First-principles data

Task: estimate the ωB97X-D3(BJ) result for the protolytic elimination of HF from Pt(CH3O)F5 + CH3OH to form Pt(CH3O)2F4 in the gas phase (remark: a species has a lower, rearranged form).
Answer: reaction entropy ΔSr (298 K, 1 bar) -33.8 J/(mol K) and ΔZPE_rxn -9.0 kJ/mol

Q: What does ωB97X-D3(BJ) give for the gas-phase ligand exchange MoOCl3 + Al(N(CH3)2)3 → MoO(N(CH3)2)Cl2 + Al(N(CH3)2)2Cl?
A: The reaction entropy ΔSr (298 K, 1 bar) is 7.6 J/(mol K) and the ΔZPE_rxn is 2.4 kJ/mol.

Q: What does ωB97X-D3(BJ) give for the gas-phase insertion Ru(CH3)Cp(CO)2 + SiCl2 → Ru(SiCl2CH3)Cp(CO)2?
A: The reaction entropy ΔSr (298 K, 1 bar) is -188.6 J/(mol K) and the ΔZPE_rxn is 7.6 kJ/mol.

Task: estimate the ωB97X-D3(BJ) result for the gas-phase protolysis of the Ta–Cp bond in TaCp(CO)4 by PH3, giving Ta(PH2)(CO)4 + CpH.
Answer: reaction entropy ΔSr (298 K, 1 bar) 28.9 J/(mol K) and ΔZPE_rxn 1.8 kJ/mol

Task: estimate the ωB97X-D3(BJ) result for the abstraction reaction H + Sb(N(CH3)2)3 → Sb(CH3NCH2)(N(CH3)2)2 + H2 (gas phase).
Answer: reaction entropy ΔSr (298 K, 1 bar) 30.9 J/(mol K) and ΔZPE_rxn -10.3 kJ/mol

Q: What does ωB97X-D3(BJ) give for the gas-phase ligand exchange Cu(dmap)2 + AlCl3 → Cu(dmap)Cl + Al(dmap)Cl2 (dmap: 1-dimethylamino-2-propoxide)?
A: The reaction entropy ΔSr (298 K, 1 bar) is 22.9 J/(mol K) and the ΔZPE_rxn is 4.8 kJ/mol.

Q: What does PBE0-D3(BJ) give for the gas-phase reaction MgCp(OtBu) → MgCp + OtBu (remark: not checked against measurements)?
A: The ΔrS(298 K, 1 bar) is 149 J/(mol K).

Q: What does ωB97X-D3(BJ) give for the gas-phase ligand-exchange reaction GaH2(CH3) + BH3 → GaH3 + BH2CH3?
A: The reaction entropy ΔSr (298 K, 1 bar) is -2.6 J/(mol K) and the ΔZPE_rxn is 0.0 kJ/mol.

Task: estimate the ωB97X-D3(BJ) result for the gas-phase protonolysis Sb(N(CH3)2)3 + N2H4 → Sb(N(CH3)2)2(NH2NH) + HN(CH3)2.
Answer: reaction entropy ΔSr (298 K, 1 bar) 17.0 J/(mol K) and ΔZPE_rxn -0.5 kJ/mol

Q: What does ωB97X-D3(BJ) give for the gas-phase protolysis MoCp2Cl2 + HCOOH → Mo(HCOO)Cp2Cl + HCl?
A: The reaction entropy ΔSr (298 K, 1 bar) is -33.4 J/(mol K) and the ΔZPE_rxn is -11.3 kJ/mol.

Q: What does ωB97X-D3(BJ) give for the gas-phase reaction of MoI4 with HI giving the oxidative-addition product MoHI5?
A: The reaction entropy ΔSr (298 K, 1 bar) is -147.5 J/(mol K) and the ΔZPE_rxn is 9.2 kJ/mol.

Task: estimate the ωB97X-D3(BJ) result for the gas-phase oxidative addition CuCp + CH3CH2I → Cu(C2H5)CpI (remark: a species has a lower, rearranged form).
Answer: reaction entropy ΔSr (298 K, 1 bar) -151.6 J/(mol K) and ΔZPE_rxn 4.0 kJ/mol

Q: What does ωB97X-D3(BJ) give for the gas-phase reaction Hf(CH3)2Cp2 + Si(OH)3(Si(OH)3) → Hf(Si(OH)3)(CH3)2Cp + Si(OH)3(cyclo[CHCHCHCHCH]) (second reactant: a molecular model of an oxygen vacancy, which is an Si-Si bond; surface modeled: silica) (remark: the new group bends back onto the metal, which a surface may not allow)?
A: The reaction entropy ΔSr (298 K, 1 bar) is 32.8 J/(mol K) and the ΔZPE_rxn is -9.1 kJ/mol.

Task: estimate the ωB97X-D3(BJ) result for the gas-phase ligand-exchange reaction AlHCl2 + SiH4 → AlH2Cl + SiH3Cl.
Answer: reaction entropy ΔSr (298 K, 1 bar) 10.8 J/(mol K) and ΔZPE_rxn -1.0 kJ/mol

Q: What does ωB97X-D3(BJ) give for the gas-phase silylation BCl3 + SiH4 → BCl2SiH3 + HCl?
A: The reaction entropy ΔSr (298 K, 1 bar) is 24.0 J/(mol K).

Task: estimate the PBE0-D3(BJ) result for the gas-phase reaction LaCp2(NHMe) → LaCp2 + NHMe (remark: not checked against measurements).
Answer: ΔrS(298 K, 1 bar) 176 J/(mol K)